Formula, System, Method, Remark, Harmonic band position averaged over modes with intensities as weights [1/cm]
"SiO₂(101) (α-cristobalite, 4.9 single silanols/nm²)", "band of the antisymmetric Si-Cl stretch of Cl bonded to Si (2 modes per cell) at the reacting site after the step O-SiMe3* + SiCl4 → O-SiCl3* + SiMe3Cl (earlier: SiMe3(NMe2) binds at O-H and loses NMe2 as HNMe2), cell area 1.6 nm²", HSE06-D3(BJ), such values missed their lab check in r2SCAN+rVV10; the product may have lower forms, 616